Computed values

r2SCAN+rVV10 predicts that a free-standing (011) film of 4 cation layers cut from polar orthorhombic (Pca21) HfO2 (polar axis c, with 1 × (OH⁻ added on the positive face and H⁺ added on the negative face) per 37 Å² cell) (remark: not checked against measurements) has a cation layer 1–2 spacing change vs. bulk (layer 1 at the positive polar face) of -24.6 %, a cation layer 2–3 spacing change vs. bulk (layer 1 at the positive polar face) of 15.1 % and a cation layer 3–4 spacing change vs. bulk (layer 1 at the positive polar face) of -13.4 %.
r2SCAN+rVV10 predicts that a free-standing Hf0.5Zr0.5O2 slab (parent phase: tetragonal P42/nmc, orientation: (001), cation layers: 6) (indexed on a 3.6 × 3.6 × 5.2 Å cell, Hf and Zr in alternate planes, in-plane lattice relaxed, with areas as cut, bare) (remark: this method missed its lab check; the film left that phase as it relaxed, and what it became depends on the search) has a Δd_1,2/d_bulk (cation layers counted from the surface, average of both surfaces) of -5.2 %, a Δd_2,3/d_bulk (cation layers counted from the surface, average of both surfaces) of 5.8 % and a Δd_3,4/d_bulk (cation layers counted from the surface, average of both surfaces) of -5.6 %.
r2SCAN+rVV10 predicts that a free-standing (100) film of 6 cation layers cut from antipolar orthorhombic (Pbca) ZrO2 (indexed on a 10.1 × 5.3 × 5.1 Å cell, with 4 H2O taken up on each face per 27 Å² cell) (remark: not checked against measurements) has a Δd_1,2/d_bulk (cation layers counted from the surface, average of both surfaces) of -0.3 %, a Δd_2,3/d_bulk (cation layers counted from the surface, average of both surfaces) of -0.1 % and a Δd_3,4/d_bulk (cation layers counted from the surface, average of both surfaces) of 0.1 %.